First-principles data

Calculations on W2PtS6 in P3m1 with DFT-LDA yield a density of states within about 0.2 eV of the Fermi energy of 0.352 states/eV per atom. Experimentally, MnAl (τ, P4/mmm) has an ordered moment of 1.94 μB (for Mn). With DFT (PBEsol), we obtain for manganese aluminum in Pm-3m a density of states within about 0.2 eV of the Fermi energy of 1.000 states/eV per atom, an average vF of 2.814 10⁵ m/s, a near-EF spin polarization of -82.87 % and a largest atomic spin magnetic moment of 1.729 μB. With DFT (PBEsol), we obtain for a freestanding sheet of FeGaO2Cl2 (remark: not the ground state) a density of states within about 0.2 eV of the Fermi energy of 0.493 states/eV per atom, a near-EF spin polarization of -32.15 % and a largest atomic spin magnetic moment of 3.686 μB. With DFT (PBE), we obtain for La2NP in R-3m (-1% biaxial strain in the (0001) plane) (remark: doubtful) a density of states within about 0.2 eV of the Fermi energy of 0.126 states/eV per atom.